DFT results

| crystal | symmetry | case | functional | remark | result |
|---|---|---|---|---|---|
| diamond cubic Si | Fd-3m | vacancy of Si next to interstitial Li, net spin 2 μB at charge +1 and 3 μB at charge 0 | HSE06 | the spin is unsure; one vibration describes it poorly; such barriers missed their lab check, and real ones can be far lower | classical capture barrier from the configuration-coordinate curves (hole capture at charge 0) 0.00 eV; Marcus capture barrier (hole capture at charge 0) 0.00 eV |
| gas-phase reaction RuCp(allyl)(CO) + NH3 → Ru(allyl)(NH2)(CO) + CpH | - | - | ωB97M(2)//PBE0-D3(BJ) | not checked against measurements; the saddle lies below the separated products; the barrier from the reactants' complex may be much higher | activation enthalpy at 298 K (one step, from separated reactants) 194.2 kJ/mol |
| amorphous In-Ga-Zn oxide (In:Ga:Zn = 5:1:3) | - | O atom (neighbours Ga at 1.82 Å (which has 4 O), In at 2.19 Å (6 O), In at 2.21 Å (6 O); 2.72 Å from the defect) at an O vacancy holding one H (charge +1; as H on metal; the missing O was bonded to 2 In and 1 Zn; nearest metals In at 2.1 Å, In at 2.1 Å, Zn at 2.2 Å, In at 3.2 Å and Zn at 3.2 Å) | r²SCAN ΔSCF | not checked against measurements; a learned potential made the glass; without the cell's charged background, about 0.2 eV higher per unit of positive charge | core-level O 1s binding-energy shift (relative to its element's mean in the defect-free film) 0.21 eV |
| OH-terminated α-quartz SiO$_2$(0001) (9.7 geminal silanols/nm²) | - | etch step (*O)2Si(OH)2 + HCl(g) + H2O(g) → (*O)2SiCl(OH) + H2O(g) + H2O(g) (HCl replacing OH, with H2O as the proton's relay), 1.44 nm² slab cell | r²SCAN+rVV10 | - | length of the new Si-Cl bond in the product 2.05 Å |
| Si substituting for Al at the coincidence interface of Al3Sc(111) with N-terminated TiN(111) | - | substituting on the most open Al site, one solute atom per 0.87 nm², matched at 1:4 surface cells, rotated by 0°, TiN strained by -3.4% and -3.4% | r2SCAN | not checked against measurements; an idealized interface, with no sites tried inside the TiN | segregation energy from a substitutional site in bulk Al3Sc (negative if bound) -0.18 eV |
| gas-phase dissociation WF5(OSiMe3)⁺ → WF4(OSiMe3) + F⁺ | - | - | ωB97M-V//ωB97X-D3(BJ) | not checked against measurements | dissociation energy at 0 K 12.33 eV |
| Se-decorated O vacancy near the interface of amorphous SiO$_2$ on amorphous InGaZnO$_4$ (interface model 2) | - | z = 0.5 Å into amorphous InGaZnO$_4$, with z = 0 at interface 1 | HISS | one site in one model; includes a wider rearrangement of the stack; not checked against measurements | binding energy (positive if bound) relative to a free Se atom (charge +1 before and after) 2.97 eV; binding energy (positive if bound) relative to a free Se atom (charge 0 before and after) 4.44 eV; binding energy (positive if bound) relative to a free Se atom (Fermi level at the CBM of amorphous InGaZnO4) 4.44 eV |
| the gas-phase dissociative electron attachment e⁻ + B(SiH3)3 → B(SiH3)2 + SiH3⁻ | - | - | r²SCAN-D4//ωB97X-D3(BJ) | not checked against measurements | thermochemical threshold energy at 0 K 1.98 eV |
| a-Ga-Zn-O (cation ratio Ga:Zn = 5:1) | - | H atom (neighbours Ga at 1.62 Å (which has 3 O), Ga at 1.67 Å (3 O); nearest O at 2.57 and 2.63 Å) at an O vacancy holding one H (charge +1; as H on metal; the missing O was bonded to 3 Ga; nearest metals Ga at 1.7 Å, Ga at 1.8 Å, Ga at 2.2 Å, Ga at 3.5 Å and Ga at 3.5 Å) | r2SCAN | such values missed their lab check, which had only other elements; a learned potential made the glass | quadrupole coupling C_Q of ²H 0.106 MHz; field-gradient asymmetry η 0.11 |
| a free-standing (100) film of 6 cation layers cut from monoclinic (P21/c) Hf0.5Zr0.5O2 | - | Hf and Zr in alternate planes, with 2 × (O added as a peroxide) on each face per 27 Å² cell | r²SCAN+rVV10 | not checked against measurements | surface stress along the cell's 5.21 Å edge (positive if tensile) 0.63 N/m; surface stress perpendicular to the cell's 5.21 Å edge (positive if tensile) 1.36 N/m; magnitude of the shear surface stress along the cell's 5.21 Å edge 0.00 N/m |
| gas-phase reaction SbMe2Et → SbMe2 + Et | - | - | PBE0-D3(BJ) | - | Sb-C distance to the leaving ligand in the reactant 2.167 Å; total Wiberg-Mayer bond order to the leaving ligand 0.93; relaxed force constant of the bond that breaks 200 N/m; Bader charge on the leaving ligand in the reactant -0.34 e; electronic dissociation energy to unrelaxed fragments 271 kJ/mol |
| pristine Ru(0001) | - | surface Ru atom (bonded to H and 9 Ru; level with the adsorbate-free surface's top heavy atom; one of 2 alike) beside reacted SiH(NMe2)3 (split into C6H18N3Si (on Ru) and H (on Ru)), coverage = 0.99/nm2 | r²SCAN on r²SCAN+rVV10 geometries | other products may be lower | Bader charge of Ru (ground state) 0.03 e; Bader charge of Ru (with the core hole, counting its charge) -0.25 e |
| cleavage of the Ga–As bond by H$_3$PO$_4$ in water for the GaCl$_2$(H$_2$O)-AsH$_2$ cluster model of GaAs | - | with 3 more explicit water molecules and 1 mol dm⁻³ etchant, entering group attaches to the metal first, not the most favourable route found | ωB97M-V/C-PCM//B3LYP-D4 | this method missed its lab check; the metal has fewer neighbors than in many solids, so may react far more easily than its film; the metal may hold too few waters; ωB97M-V's barriers on metals are below measured ones | Gibbs energy barrier at 25 °C (largest rise from the reactants or any minimum reached first) 81.1 kJ/mol |
| Al(Me-amd)(C$_2$H$_5$)$_2$* → Al(C$_2$H$_5$)$_2$* + Me-amd* on Al/Sc-terminated Al$_3$Sc(111) | - | Me-amd: N,N'-dimethylacetamidinate | RPBE//rev-vdW-DF2 | this method puts whole depositions too far uphill | reaction energy (each species adsorbed separately) -0.15 eV |
| orthorhombic HfSi(210) surface | Pnma, #62 | outer planes as cut: Si2/Si2/Hf2/Hf2 at depths of 0.0/1.7/1.9/2.4 Å, axes: 6.9 × 3.8 × 5.2 Å | r²SCAN+rVV10//rev-vdW-DF2 | not checked against measurements | work function 5.09 eV |
| amorphous indium gallium zinc oxide with an atomic ratio of In:Ga:Zn = 1:3:6 | - | O atom (neighbours Ga at 1.84 Å (which has 4 O), Zn at 2.11 Å (4 O), Zn at 2.17 Å (4 O), In at 2.19 Å (5 O)), defect-free quenched configuration #1, spectral broadening 1 eV, measured ZnO peak used as the energy calibration standard | LAK with a full core hole on r²SCAN geometries | not checked against measurements; a learned potential made the glass | peak cross-section of the O K-edge absorption (1st of 2 peaks) 0.97 Mb; peak cross-section of the O K-edge absorption (2nd of 2 peaks) 0.86 Mb |
| aqueous species TiOF$_3$(OH)²⁻ | - | distorted square-based pyramidal, singlet spin state | ωB97M-V/SMD//B3LYP-D4 with no outer waters | - | lowest Wiberg bond order from Ti to F 0.53; highest Wiberg bond order from Ti to F 0.54; Wiberg bond order from Ti to oxo 1.67; Wiberg bond order from Ti to hydroxide 0.62 |
| gas-phase DEA reaction FeBr(CO)$_4$ + e⁻ → Fe(CO)$_4$⁻ + Br | - | - | B2GP-PLYP-D3(BJ)//ωB97X-D3(BJ) | not checked against measurements; spin-contaminated | thermochemical threshold energy at 0 K 0.67 eV |
| F on O's site in amorphous InGaZnO4 (cooled at 3 K/ps) | - | charge +1, as a fluoride ion, with F bonded to Ga at 1.89 Å, Zn at 2.00 Å | r2SCAN | a learned potential made the glass | highest harmonic wavenumber of the defect's atoms, with the host held 452 cm-1; Bader charge of that F -0.79 e |
| vacant O site near the boundary between non-crystalline HfO$_2$ and non-crystalline SiO$_2$ | - | a-HfO$_2$ side, 0.3 Å from interface 1, local coordination 1 Hf + 1 Si | HSE06 | one site in one model | net spin moment (charge state +2) 0.00 μB; shortest distance across the vacancy, Si-Hf (charge state +2) 3.55 Å |
| cubic BN | F$\bar{4}$3m, #216 | point defect Si$_{B}$ | r²SCAN with HSE06 band edges | a further charge may be stable; this method missed its lab check | highest stable charge 1 e; lowest stable charge 0.00 e |
| gas-phase reaction GaCl2(NiPr2) → GaCl2(NHiPr) + propene | - | - | PBE0-D3(BJ) | not checked against measurements | activation enthalpy at 298 K (one step) 279.5 kJ/mol; activation entropy at 298 K and 1 bar (one step) 8 J/(mol K) |
| Pca2₁ HfO$_2$ | - | in-plane cell vectors of the polar phase's (101) plane scaled by 0% biaxial strain, own orientation of lowest energy | r2SCAN | not checked against measurements | energy relative to the polar Pca21 film 0.0 meV per formula unit |
| N on O's site in amorphous In-Ga-Zn oxide (In:Ga:Zn = 3:2:1) | - | charge 0, with N bonded to Ga at 1.90 Å, Zn at 1.92 Å, In at 2.15 Å | r2SCAN | a learned potential made the glass | Bader charge of that N -1.18 e |